Simulation summary

r2SCAN ΔSCF on r2SCAN+rVV10 geometries predicts that a surface Hf atom (bonded to 6 O, and to Cl of the adsorbate; 1.6 Å below the adsorbate-free surface's top heavy atom; one of 2 alike) beside intact adsorbed TaCl5 on hydroxylated monoclinic HfO2 (-111) facet with 2.3 terminal OH and 2.3 μ-OH groups per nm² (coverage 0.76 per nm²) (remark: its lab check passed, but had no case like this; a bond of the surface opens; less sure for a transition metal in a compound) has a Hf 4f7/2 relative binding energy (substrate line set to zero) of 0.21 eV, a Hf 4f7/2 initial-state shift vs. the substrate line of 0.22 eV and a core-hole screening contribution to the Hf 4f7/2 BE shift relative to the substrate signal of -0.01 eV.